Calculated properties

At the hybrid DFT (HSE06) level, MgBa2SbO6 [No. 166] shows a sizes of the largest moments within atomic spheres (O) of 0.21 μB. According to DFT (r2SCAN), Pd7AsP2 [I4/mmm] has an interband ε2 (3 eV) of 12 and an interband ε2 (5 eV) of 6.8. At the r2SCAN+U level, MnTa2O6 [Pbcn] shows a hole mass (along c) of 8.4 m_e. According to hybrid DFT (HSE06), Li2AgZnF8 [Cmmm] has a calculated least direct gap of 1.24 eV. At the r2SCAN+rVV10 level, C2H3F2NO [No. 14] shows a mean Bader basin volume (C) of 5.1 Å³, a mean Bader basin volume (H) of 3.2 Å³, a mean Bader basin volume (O) of 15.9 Å³, a mean Bader basin volume (N) of 15.6 Å³ and a mean Bader basin volume (F) of 14.3 Å³. Experimentally, SnWO4 (phase not stated) has a formation enthalpy of -1163 kJ/mol, or -2.009 eV/atom (298 K). According to DFT (r2SCAN), stannous tungstate [No. 13] has a formation energy of -1.98 eV per atom. According to DFT (r2SCAN), KTl(SeH)2 [I4/m] has an electron density of states mass of 0.27 m_e, an effective density of conduction states at 300 K of 3.6e+18 per cm³, a distance to the next conduction band of 0.64 eV, a hole mass of 0.85 m_e, a hole density of states mass of 0.87 m_e and an effective density of valence states at 300 K of 2e+19 per cm³. According to DFT (r2SCAN), NaSr3OsO6 [R-3c] has an energy above hull of 0.0 meV/atom, a cohesive energy of 5.31 eV/atom, a density of 6.11 g/cm³ and a formation energy with spin-orbit coupling of -2.440 eV/atom.